## amorphous InGaZnO4, one H2 molecule, at one cell's lowest site, centred 2.14 Å from the nearest atom of the undisturbed glass, closest contact H to O 1.84 Å
rev-vdW-DF2 on r2SCAN+rVV10 geometries results
remark: not checked against measurements; a learned potential made the glass; for the intact gas, which may also react with the glass; the energy may include a settling of the glass
insertion energy (from the gas phase, negative when bound): 0.36 eV

## sodium interstitial in amorphous SiO2, defect charge +1, EF at mid-gap, mean over cells (lowest-energy site in each)
DD-PBE0 on r2SCAN geometries results
remark: not checked against measurements; a learned potential made the glass
E_sol vs. isolated Na atom: -3.39 eV

## amorphous SiO2 of low density, one CO2 molecule, at one cell's lowest site, centred 3.18 Å from the nearest atom of the undisturbed glass, closest contact O to O 2.97 Å
PBE0-D3(BJ) on r2SCAN+rVV10 geometries results
remark: not checked against measurements; the glass is a bond-switching model
insertion energy (from the gas phase, negative when bound): -0.45 eV

## Si3N4 in the amorphous state, one N2 molecule, most favorable site in one cell, center to nearest glass atom 2.52 Å before insertion, shortest contact after insertion 2.39 Å for N–N
rev-vdW-DF2 on r2SCAN+rVV10 geometries results
remark: not checked against measurements; a learned potential made the glass; for the intact gas, which may also react with the glass
insertion energy (from the gas phase, negative when bound): 1.23 eV

## amorphous SiBCN with 8 at.% H (Si28B24N54C8H10 model), one Ne atom, site of lowest insertion energy in one supercell, nearest atom of the unperturbed glass 3 Å from its center, tightest contact Ne–H 3.00 Å
r2SCAN on r2SCAN+rVV10 geometries results
remark: not checked against measurements; the glass is a bond-switching model
insertion energy (from the gas phase, negative when bound): -0.07 eV

## copper interstitial in amorphous GeS2, defect charge -1, EF at mid-gap, mean over cells (lowest-energy site in each)
HSE06 on r2SCAN geometries results
remark: not checked against measurements; a learned potential made the glass; the guest binds to a flaw of the glass in some cells
E_sol vs. isolated Cu atom: -3.52 eV

## an extra Ru atom in hydrogenated amorphous carbon (a-C:H) with 36% H, charge -1, Fermi level at mid-gap, mean over cells' lowest sites
PBEsol on r2SCAN geometries results
remark: not checked against measurements; the glass is a bond-switching model; the glass settled further in some cells
formation energy with μ_Ru = E(bulk Ru): 3.46 eV
E_sol vs. isolated Ru atom: -4.30 eV

## iridium interstitial in amorphous WN, inserted into the largest voids, then relaxed, average over sites
r2SCAN meta-GGA results
remark: not checked against measurements; a learned potential made the glass; the glass settled further at some sites
formation energy with μ_Ir = E(bulk Ir): 0.92 eV